First-principles data

Q: What does r2SCAN give for a Ga atom (bonded to 4 O; 3.44 Å from the defect) at an O vacancy holding two H (charge 0; as two H on metals; the missing O was bonded to 2 In and 2 Zn; nearest metals In at 2.0 Å, Zn at 2.2 Å, In at 2.3 Å, Zn at 2.5 Å and Zn at 3.5 Å) in InGaZnO4 in a low-density amorphous state at 5.53 g/cm³ (remark: such values missed their lab check; a learned potential made the glass; the sign means little, as η is near 1)?
A: The C_Q (e²qQ/h) of ⁷¹Ga is 17.5 MHz and the asymmetry parameter η of the electric field gradient tensor is 0.95.